Crystal	Case	Method	Remark	E(+2/+1) − Ev, m-HfO2 [eV]
O interstitial (O_i) near the interface, m-HfO2(001) on a-SiO2	2.1 Å into the monoclinic HfO2 from interface 1, bonded to 1 O at charge +2, bonded to 1 Hf + 2 Si at charge -2	r2SCAN	one site in one model; a metastable level in HSE06; includes a wider rearrangement of the stack; the defect moves or rebonds away from this site; its depth differs with its charge; the same calculation in HSE06 missed its lab check	1.51